Ba2TiSnO6 (P4/mmm, #123), -1% isotropic strain within the (110) plane | DFT (r2SCAN) (remark: doubtful) | directionally averaged hole effective mass (harmonic mean) 1.168 m0
MgCdZn2O4 (Amm2, #38) | DFT (LDA) | directionally averaged hole effective mass (harmonic mean) 0.473 m0
Sn3GeSi2N8 (Pm, #6), +0.75% isotropic strain within the (100) plane | DFT (LDA) (remark: doubtful) | directionally averaged hole effective mass (harmonic mean) 1.716 m0
Li4NaF5 (I4/mmm, #139), [001]–[100] shear strain: +2.25% | PBE+D4 | directionally averaged hole effective mass (harmonic mean) 2.333 m0
1T-HfSe2 | r²SCAN+rVV10 | directionally averaged hole effective mass (harmonic mean) 0.324 m0
Ga3AlO6 (R3, #146), +2% isotropic strain within the (0001) plane | DFT (PBE) | directionally averaged hole effective mass (harmonic mean) 1.735 m0 | E_strain 10.23 meV per atom | mean in-plane stress σ∥ (positive = tensile) 8.629 GPa
Al5P2As3 (R3m, #160) | DFT (r2SCAN) | directionally averaged hole effective mass (harmonic mean) 0.316 m0
Zr8O13 (R-3, #148) | DFT (PBE) | directionally averaged hole effective mass (harmonic mean) 0.658 m0 | Hill shear modulus 60.18 GPa | E_VRH 158.4 GPa | elastic stiffness c11 224.2 GPa | elastic stiffness c12 110.9 GPa
KSrCO3F (P-6m2, #187), uniaxial strain ε = +1.5% along [0001] | DFT (LDA) (remark: doubtful) | directionally averaged hole effective mass (harmonic mean) 1.605 m0
MgZnO2 (Cm, #8), uniaxial strain ε = +1.5% along [010] | DFT (PBE) (remark: doubtful) | directionally averaged hole effective mass (harmonic mean) 0.968 m0
GeBi2Te4, isolated sheet, uniaxial Δa/a0 = +2%, with a the shortest lattice vector | DFT (PBE) (remark: doubtful: the gap is so narrow that the bands may be inverted) | directionally averaged hole effective mass (harmonic mean) 0.607 m0
In3AlO6 (R3, #146), -2.4% strain along [0001], no Poisson relaxation | DFT (PBE) (remark: doubtful) | directionally averaged hole effective mass (harmonic mean) 2.436 m0
Sr3HfZrO7 (I4mm, #107) | DFT (r2SCAN) | directionally averaged hole effective mass (harmonic mean) 1.408 m0
SnGeS2 (P4/nmm, #129) | rev-vdW-DF2 (remark: doubtful: the gap is so narrow that the bands may be inverted) | directionally averaged hole effective mass (harmonic mean) 0.386 m0
BaSrTi2O6 (Fm-3m), +2.4% biaxial strain in the (001) plane, other dimensions held | DFT (PBE) (remark: doubtful) | directionally averaged hole effective mass (harmonic mean) 1.212 m0
YSc2InN4 (Pmm2, #25), -1% isotropic strain within the (001) plane | DFT (PBEsol) | directionally averaged hole effective mass (harmonic mean) 0.450 m0 | E_strain 3.374 meV per atom | mean in-plane stress σ∥ (positive = tensile) -4.198 GPa
YGaAl4N6 (Cm, #8) | DFT (PBE) (remark: doubtful) | directionally averaged hole effective mass (harmonic mean) 3.304 m0
MgZn5O6 (Cm, #8), uniaxial strain ε = +1.2% along [100] | PBE+D3 | directionally averaged hole effective mass (harmonic mean) 0.591 m0
Ba3ZrSn2O9 (Cmmm, #65), in the unit cell of Ba3ZrTi2O9 | DFT (r2SCAN) (remark: doubtful) | directionally averaged hole effective mass (harmonic mean) 1.404 m0
Cs2SnPbCl3Br3 (Pm, #6), pressurized to 3 GPa | PBE+D3(BJ) | directionally averaged hole effective mass (harmonic mean) 0.194 m0
Ga2Al2PAs3 (P-4m2), +0.5% biaxial strain in the (001) plane | r²SCAN+D3(BJ)-ATM | directionally averaged hole effective mass (harmonic mean) 0.221 m0
21R-SiC, +1.6% isotropic strain within the (0001) plane | DFT (r2SCAN) | directionally averaged hole effective mass (harmonic mean) 0.488 m0; vs experiment: unstrained SiC (4H, P63mc): hole mass 1 m_e (density-of-states)
LiCuCl2 (P4/mmm, #123) | DFT (PBE) (remark: doubtful) | directionally averaged hole effective mass (harmonic mean) 0.892 m0
Mg3Cd5O8 (Pm, #6) | DFT (PBEsol) (remark: doubtful) | directionally averaged hole effective mass (harmonic mean) 0.483 m0
Na3OCl (Pm-3m, #221), in the unit cell of Na3OBr | PBE+D3 | directionally averaged hole effective mass (harmonic mean) 1.766 m0
SiGe (Imm2, #44), +0.5% isotropic strain within the (010) plane | GFN1-xTB (tight binding) (remark: doubtful: the gap is so narrow that the bands may be inverted) | directionally averaged hole effective mass (harmonic mean) 0.183 m0
Al4N3F3 (C2, #5) | DFT (r2SCAN) | directionally averaged hole effective mass (harmonic mean) 2.024 m0
ScB4N5 (R3m, #160) | DFT (PBE) | directionally averaged hole effective mass (harmonic mean) 0.756 m0
Li2PbTiO4 (I-4m2, #119), pressurized to 6 GPa | LDA+U | directionally averaged hole effective mass (harmonic mean) 0.604 m0
Mg2SnGeO6 (R3, #146) | DFT (PBEsol) | directionally averaged hole effective mass (harmonic mean) 1.895 m0
Na2GeS3 (Cmc21) | rSCAN | directionally averaged hole effective mass (harmonic mean) 1.349 m0
Ga3PAs2 (P63mc), +1.6% biaxial strain in the (10-10) plane, other dimensions held | DFT (PBEsol) | directionally averaged hole effective mass (harmonic mean) 0.097 m0 | E_strain 5.480 meV per atom | mean in-plane stress σ∥ (positive = tensile) 2.733 GPa